Crystal	Symmetry	System	Method	Remark	Result
zinc-blende InP	-	Sb at the P position, neutral, defect concentration 1 × 10²⁰ cm⁻³	HSE06 (partly with r2SCAN force constants) + T-matrix and Boltzmann transport	the same calculation in r2SCAN missed its lab check	reduction in lattice thermal conductivity at room temperature 56 %; defect-induced thermal resistivity at room temperature 18 m K/kW
amorphous In-Ga-Zn-O (In:Ga:Zn = 1:3:6)	-	O atom (bonded to 1 Ga and 2 Zn; 3.84 Å from the defect) at an O vacancy (charge +2; the missing O was bonded to 1 Ga and 2 Zn; nearest metals Zn at 1.9 Å, Ga at 2.4 Å, Zn at 2.5 Å, Ga at 2.8 Å and Zn at 3.6 Å)	HSE06 on r2SCAN geometries	such values missed their lab check; a learned potential made the glass	C_Q (e²qQ/h) of ¹⁷O 4.68 MHz
CuCl2(001)	-	reaction Cu(NMe3)2* + 2 Cl* → Cu vacancy + CuCl2(NMe3)2(g) at a top Cu atom (originally bonded to 4 Cl), surface unit cell of 1.67 nm²	HSE06-D3(BJ)//r2SCAN+rVV10	not checked against measurements; a lower magnetic state may exist; a state may be metastable; its electronic state is in doubt	energy change on desorption of the etch product 1.66 eV
tetragonal HfSiO4	#141	Al at the Si position, charge 0, spin 1/2, about Cs symmetry, nucleus: Al with 4 O at 1.70 to 1.82 Å, part of the defect, 1.82 Å from the atom with the most spin	PBEsol on HSE06 geometries	a lower, rearranged state exists; the sign means little, as η is near 1	²⁷Al nuclear quadrupole coupling constant (NQCC) 11.3 MHz
Sc at the Σ5 (210)[001] symmetric tilt grain boundary in fcc Cu	-	one solute atom per 0.86 nm²	RPBE	only its sign in r2SCAN was checked against measurements	change in ideal work of separation per segregant atom, Rice-Wang thermodynamic model, segregant remaining at its as-fractured site (negative if embrittling) 0.43 eV
amorphous In-Ga-Zn-O (In:Ga:Zn = 1:1:4)	-	Zn atom (bonded to 5 O; to 4 O without the defect; 3.61 Å from the defect) at interstitial H (charge -1; as a hydroxyl; nearest metals Ga at 2.5 Å, Zn at 2.7 Å, In at 2.8 Å, Ga at 3.4 Å and Zn at 3.6 Å)	HSE06 on r2SCAN geometries	such values missed their lab check; a learned potential made the glass; metals trap two of the electrons, and in HSE06 such forms are almost never as stable as charge +1; includes a lasting rearrangement of the glass	⁶⁷Zn NQCC (C_Q) 27.7 MHz
gas-phase dissociation MoCpMe → MoMe + Cp	-	-	r2SCAN-D4//ωB97X-D3(BJ)	not checked against measurements	BDE at 0 K 2.97 eV
4H-Ag	P63/mmc	-	LAK	not checked against measurements	ballistic conductance per unit area across the (0001) plane 0.856 ×10¹⁵ S/m²; ballistic conductance per unit area across the (10-10) plane 0.861 ×10¹⁵ S/m²; ballistic conductance per unit area across the (11-20) plane 0.912 ×10¹⁵ S/m²; ballistic conductance per unit area across the (10-11) plane 0.863 ×10¹⁵ S/m²; direction-averaged specific Sharvin conductance 0.874 ×10¹⁵ S/m²
C6H6 adsorbed on Si-terminated C54-TiSi2(111) precovered with 18.4 Si per nm²	-	1.36 nm² cell	r2SCAN+rVV10//rev-vdW-DF2	the same calculation in rev-vdW-DF2 missed its lab check on clean surfaces; the surface itself rearranges; the layer rearranges into a lower form than its reference; an adsorbed state may be short-lived; the layer is metastable; it binds differently on the clean surface	ΔE_ads relative to the clean surface (positive = weaker adsorption) -0.32 eV
gas-phase dissociation SnMeI⁺ → SnMe + I⁺	-	-	ωB97M-V//ωB97X-D3(BJ)	not checked against measurements	0 K dissociation energy 4.75 eV
wurtzite GaN alloyed with Zn and Hf at 16.7% and 16.7% of the cation sites, respectively	-	fully relaxed, one Ga32Zn8Hf8N48 SQS, uniform switching through the layered hexagonal (P6_3/mmc) structure	DFT-LDA	not checked against measurements	transition-state energy for polarization switching, relative to the initial polar state 274.8 meV per formula unit; ΔE between final and initial polarization states, E_final − E_initial, with dopants kept on their original sites -4.3 meV per formula unit; c-axis spontaneous polarization, half the polarization change on switching 125.6 μC/cm²
amorphous In-Ga-Zn-O (In:Ga:Zn = 1:1:2)	-	O atom (bonded to 1 In, 1 Ga and 1 Zn; 2.62 Å from the defect) at interstitial H (charge -1; as a hydroxyl; nearest metals In at 2.5 Å, In at 2.6 Å, In at 2.8 Å, Zn at 2.8 Å and Ga at 3.0 Å)	LAK on r2SCAN geometries	such values missed their lab check; a learned potential made the glass; metals trap two of the electrons, and in HSE06 such forms are almost never as stable as charge +1; includes a lasting rearrangement of the glass	C_Q (e²qQ/h) of ¹⁷O 5.29 MHz